DFT results

When HfPbSe3 [P-1] is calculated with r²SCAN, the min. optical phonon freq. at Γ (imag. as negative) is 23.27 cm⁻¹. We ran PBEsol on GaB2P3 [Imm2] and found that its polycrystalline longitudinal sound velocity is 8.633 km/s, its transverse elastic wave velocity in the polycrystal is 5.348 km/s and its Debye temperature from elastic constants is 728.8 K. When Cs5F4Cl [C2/m] is calculated with r²SCAN, the formation enthalpy is -2.71 eV/atom. We ran PBEsol on HSE06 bands + SOC on Al2GaInN4 [R-3m] (+2% biaxial strain in the (0001) plane) and found that its isotropically averaged electron mobility μ_e at 300 K is 422.3 cm²/(V s), its electron mobility at 300 K averaged over directions in the strained plane is 409.7 cm²/(V s), its μ_e at 300 K (⊥ strained plane) is 447.6 cm²/(V s), its Tr(μ_h)/3 at T = 300 K is 40.60 cm²/(V s), its average hole mobility in the strained plane at 300 K is 26.96 cm²/(V s) and its hole mobility μ_h normal to the plane of strain at 300 K is 67.90 cm²/(V s). When PbMgPAs [I212121] is calculated with LDA, the CBM effective mass is 0.04 m_0. When CrSrGe [P4/nmm] is calculated with PBEsol+SOC (remark: not the ground state), the total magnetic moment per atom is 0.98 μ_B/atom. We ran WC on La6SbPSe4 [C2/m] (remark: doubtful: it includes the strain energy of another functional's geometry) and found that its formation enthalpy is -1.85 eV/atom. When thallium(III) selenide (Tl2Se3) [C2/c] is calculated with GAM (remark: doubtful: it includes the strain energy of another functional's geometry), the formation enthalpy is 0.15 eV/atom.